CoRhAs2 in P21/m
functional: r2SCAN
shortest distance from Rh to another atom: 2.434 Å